Q: What does r²SCAN+rVV10//PBE0-D3(BJ) give for the gas-phase reaction Ru(chd)(CO)3 → Ru(chd)(CO)2 + CO (chd: 1,3-cyclohexadiene) (remark: the same calculation in ωB97M-V missed its lab check)?
A: The enthalpy change for the reaction at 298 K is 184.2 kJ/mol.

Task: estimate the CCSD(T)//PBE0-D3(BJ) result for the gas-phase reaction SiMe3Cl + H2O → SiMe2Cl(OH) + CH4.
Answer: ΔH(298 K) of reaction -104.6 kJ/mol

Task: estimate the PBE0-D3(BJ)//ωB97X-D3(BJ) result for the NiCl + HCl abstraction channel of the gas-phase H + NiCl2 reaction (remark: the same calculation in ωB97M-V missed its lab check on transition metals' reaction enthalpies).
Answer: molar reaction enthalpy Δ_rH at T = 298 K -62.8 kJ/mol

Task: estimate the r²SCAN-D4//ωB97X-D3(BJ) result for the gas-phase reaction HfCp2Cl2 + SiF(OH)(OSiH3)2 → Hf(OSiF(OSiH3)2)CpCl2 + CpH (second reactant: a molecular model of a silanol beside a fluoride; surface modeled: silica) (remark: not checked against measurements).
Answer: molar reaction enthalpy Δ_rH at T = 298 K -29.0 kJ/mol

Task: estimate the ωB97M-V//PBE0-D3(BJ) in PySCF result for the gas-phase reaction Ti(OMe)4 + NH3 → Ti(NH2)(OMe)3 + MeOH (remark: not checked against measurements).
Answer: ΔH(298 K) of reaction 63.6 kJ/mol

Q: What does PW6B95-D3(BJ)//ωB97X-D3(BJ) give for the gas-phase reaction Ru(tmm)(CO)2 + Si(CH3)(OSiH3)3 → Ru(Si(OSiH3)3)(CH3)(tmm)(CO)2 (second reactant: a molecular model of a methyl; surface modeled: a low-k organosilicate; tmm: trimethylenemethane) (remark: not checked against measurements; the pair has a much lower bound form, so the molecule may stay on the site instead)?
A: The molar reaction enthalpy Δ_rH at T = 298 K is -4.1 kJ/mol.

Q: What does optB88-vdW//PBE0-D3(BJ) give for the gas-phase reaction CH3C(CH3)NCCH → CH3C(CH2)NCCH + H?
A: The enthalpy change for the reaction at 298 K is 341.7 kJ/mol.

Q: What does optB88-vdW//PBE0-D3(BJ) give for the gas-phase reaction cyclo[CH(SiH3)CHCHCHCH] → Cp + SiH3?
A: The enthalpy change for the reaction at 298 K is 280.0 kJ/mol.

Q: What does ωB97M-V//ωB97X-D3(BJ) give for the gas-phase reaction SiCl3(CH2CH2CH3) + SiH(OSiH3)3 → SiHCl2(CH2CH2CH3) + SiCl(OSiH3)3 (second reactant: a molecular model of a hydride; surface modeled: silica) (remark: not checked against measurements)?
A: The molar reaction enthalpy Δ_rH at T = 298 K is -5.7 kJ/mol, the reaction Gibbs energy Δ_rG at 100 °C and 1 bar is -13.8 kJ/mol, the reaction Gibbs energy Δ_rG at 200 °C and 1 bar is -15.4 kJ/mol, the reaction Gibbs energy Δ_rG at 300 °C and 1 bar is -16.9 kJ/mol and the reaction Gibbs energy Δ_rG at 400 °C and 1 bar is -18.2 kJ/mol.

Task: estimate the PBE0-D3(BJ) result for the gas-phase reaction Sc(dmap)3 + H2O → Sc(OH)(dmap)2 + Hdmap (dmap: 1-dimethylamino-2-propoxo) (remark: not checked against measurements).
Answer: ΔH(298 K) of reaction 10.4 kJ/mol and ΔrS(298 K, 1 bar) 77 J/(mol K)

Q: What does PBE0-D3(BJ)//ωB97X-D3(BJ) give for the gas-phase reaction Si(CH3)3(NHSi(CH3)3) + Si(CH3)(OSiH3)3 → Si(CH3)4 + Si(CH3)3(NHSi(OSiH3)3) (second reactant: a molecular model of a methyl; surface modeled: a low-k organosilicate) (remark: not checked against measurements)?
A: The molar reaction enthalpy Δ_rH at T = 298 K is -12.1 kJ/mol.

Task: estimate the r²SCAN-D4//ωB97X-D3(BJ) result for PtF6 + Al(CH3)3 → Pt(CH3)F5 + Al(CH3)2F (gas-phase ligand exchange) (remark: not checked against measurements; a species has a lower, rearranged form; strong spin-orbit coupling is left out; a species is a high-lying triplet, not what would really form).
Answer: molar reaction enthalpy Δ_rH at T = 298 K -273.4 kJ/mol

Task: estimate the PW6B95-D3(BJ)//ωB97X-D3(BJ) result for the gas-phase abstraction reaction of ZnCl2 with SiCl3 to give ZnCl and SiCl4.
Answer: molar reaction enthalpy Δ_rH at T = 298 K -29.0 kJ/mol

Q: What does ωB97M(2)//PBE0-D3(BJ) give for the gas-phase reaction TiCp2(NMe2)2 → TiCp2H(NMe2) + MeN=CH2 (remark: not checked against measurements)?
A: The ΔH(298 K) of reaction is 112.5 kJ/mol.

Q: What does PBE0-D3(BJ) give for the gas-phase reaction Ba(Me-amd)2 + H2O → Ba(OH)(Me-amd) + HMe-amd (Me-amd: N,N'-dimethylacetamidinato) (remark: not checked against measurements)?
A: The ΔH(298 K) of reaction is 11.5 kJ/mol and the ΔrS(298 K, 1 bar) is 35 J/(mol K).

Task: estimate the CCSD(T)//PBE0-D3(BJ) result for the gas-phase reaction CoCl2 + H2 → CoHCl + HCl (remark: not checked against measurements).
Answer: ΔH(298 K) of reaction 143.7 kJ/mol

Task: estimate the ωB97M(2)//PBE0-D3(BJ) result for the gas-phase reaction Ta(NEtMe)5 + NH3 → Ta(NH2)(NEtMe)4 + HNEtMe (remark: not checked against measurements).
Answer: ΔH(298 K) of reaction -0.6 kJ/mol

Q: What does r²SCAN+rVV10//PBE0-D3(BJ) give for the gas-phase reaction SiCl(CH3)3 → Si(CH2)(CH3)2 + HCl (remark: not checked against measurements)?
A: The enthalpy change for the reaction at 298 K is 330.4 kJ/mol.

Task: estimate the CCSD(T)//ωB97X-D3(BJ) result for ScBr3 + AlCl3 → ScBr2Cl + AlBrCl2 (gas-phase ligand exchange) (remark: not checked against measurements).
Answer: molar reaction enthalpy Δ_rH at T = 298 K 3.3 kJ/mol

Q: What does r²SCAN-D4//ωB97X-D3(BJ) give for the gas-phase formation of In(SiH3)(CH3)2 and CH4 from In(CH3)3 and SiH4 by silylation (remark: not checked against measurements)?
A: The molar reaction enthalpy Δ_rH at T = 298 K is -54.0 kJ/mol.

Task: estimate the CCSD(T)//ωB97X-D3(BJ) result for the gas-phase formation of W(SiH3)Cl4 and SiH3Cl from WCl5 and Si2H6 by silylation (remark: not checked against measurements; strong spin-orbit coupling is left out).
Answer: molar reaction enthalpy Δ_rH at T = 298 K -19.0 kJ/mol

Q: What does ωB97M-V//PBE0-D3(BJ) give for the gas-phase reaction SiMe3Cl + NH3 → SiMe3(NH2) + HCl?
A: The ΔH(298 K) of reaction is 57.0 kJ/mol, the reaction Gibbs free energy at 298 K and 1 bar is 55 kJ/mol, the reaction Gibbs free energy at 500 K and 1 bar is 53 kJ/mol and the reaction Gibbs free energy at 700 K and 1 bar is 50 kJ/mol.

Task: estimate the ωB97M-V//ωB97X-D3(BJ) result for the gas-phase reaction SiCl3(CH2CH2CH3) + B(OH)(OSiH3)2 → SiCl2(CH2CH2CH3)(OB(OSiH3)2) + HCl (second reactant: a molecular model of boron's hydroxyl; surface modeled: silica) (remark: not checked against measurements).
Answer: molar reaction enthalpy Δ_rH at T = 298 K -19.4 kJ/mol, reaction Gibbs energy Δ_rG at 100 °C and 1 bar -4.3 kJ/mol, reaction Gibbs energy Δ_rG at 200 °C and 1 bar 0.6 kJ/mol, reaction Gibbs energy Δ_rG at 300 °C and 1 bar 5.6 kJ/mol and reaction Gibbs energy Δ_rG at 400 °C and 1 bar 10.7 kJ/mol

Q: What does PBE0-D3(BJ)//ωB97X-D3(BJ) give for the gas-phase oxidative addition Rh(MeCp) + HI → RhH(MeCp)I (remark: the same calculation in ωB97M-V missed its lab check on transition metals' reaction enthalpies)?
A: The molar reaction enthalpy Δ_rH at T = 298 K is -241.6 kJ/mol.

Q: What does PBE0-D3(BJ) give for the gas-phase reaction Rh(allyl)(cod) + NH3 → Rh(NH2)(cod) + propene (cod: 1,5-cyclooctadiene) (remark: not checked against measurements)?
A: The ΔH(298 K) of reaction is 109.1 kJ/mol and the ΔrS(298 K, 1 bar) is 41 J/(mol K).

Task: estimate the PBE0-D3(BJ) result for the gas-phase reaction Zn(NEt2)2 → Zn(NHEt)(NEt2) + C2H4 (remark: not checked against measurements).
Answer: ΔH(298 K) of reaction 97.0 kJ/mol and ΔrS(298 K, 1 bar) 179 J/(mol K)

Q: What does r²SCAN-D4//ωB97X-D3(BJ) give for the gas-phase reaction HfCpCl3 + SiH(OSiH3)3 → Hf(Si(OSiH3)3)CpCl2 + HCl (second reactant: a molecular model of a hydride; surface modeled: silica) (remark: not checked against measurements)?
A: The molar reaction enthalpy Δ_rH at T = 298 K is 198.3 kJ/mol.

Q: What does PBE0-D3(BJ) give for the gas-phase reaction GaCl2(NEt2) → GaHCl2 + EtN=CHMe (remark: not checked against measurements)?
A: The ΔH(298 K) of reaction is 116.8 kJ/mol and the ΔrS(298 K, 1 bar) is 180 J/(mol K).

Task: estimate the r²SCAN-D4//PBE0-D3(BJ) result for the gas-phase reaction CoCp(CO)2 + H2 → CoH(CO)2 + CpH (remark: not checked against measurements; a ground state's spin is unsure).
Answer: ΔH(298 K) of reaction 255.5 kJ/mol

Q: What does PBE0-D3(BJ) give for the gas-phase reaction GaH2(OEt) → GaH + EtOH (remark: not checked against measurements)?
A: The ΔH(298 K) of reaction is 127.4 kJ/mol and the ΔrS(298 K, 1 bar) is 133 J/(mol K).

Q: What does CCSD(T)//ωB97X-D3(BJ) give for the gas-phase reaction MoOF4 + cyclo[NHSiH2NHSiH2] → MoO(NHSiH2NHSiH2F)F3 (second reactant: a molecular model of a silazane ring of two Si; surface modeled: silicon nitride) (remark: not checked against measurements; the new group bends back onto the metal, which a surface may not allow; a structure keeps a stray imaginary mode)?
A: The molar reaction enthalpy Δ_rH at T = 298 K is -183.3 kJ/mol.

Task: estimate the PBE0-D3(BJ) result for the gas-phase reaction MoOBr4 + NH3 → MoOBr3(NH2) + HBr (remark: not checked against measurements).
Answer: ΔH(298 K) of reaction 31.6 kJ/mol and ΔrS(298 K, 1 bar) 13 J/(mol K)